DFT results

Ni<sub>3</sub>FeH [Pm-3m] was studied in r²SCAN, where its largest atomic moment equals 3.38 μB, its magnetisation equals 1.25 T, its size of the spin polarisation at Fermi level equals 44 % and its lead of parallel spins over the best other order equals 26 meV per magnetic atom.

Within r²SCAN, Be<sub>2</sub>Tc [P-62m] is found to have a largest atomic moment of 0.88 μB, a magnetisation of 0.38 T, a size of the spin polarisation at Fermi level of 35 % and a lead of parallel spins over the best other order of 25 meV per magnetic atom.

FeTaSb [P6<sub>3</sub>mc] was studied in r²SCAN, where its largest atomic moment equals 1.87 μB, its magnetisation equals 0.00 T, its size of the spin polarisation at Fermi level equals 0.0 % and its lead of parallel spins over the best other order equals -12 meV per magnetic atom.

Be<sub>3</sub>Cu<sub>2</sub>Co<sub>3</sub>Si [I4mm] was studied in r²SCAN (remark: the magnetic order is undecided), where its largest atomic moment equals 0.08 μB, its magnetisation equals 0.00 T, its size of the spin polarisation at Fermi level equals 13 % and its lead of parallel spins over the best other order equals 0.0 meV per magnetic atom.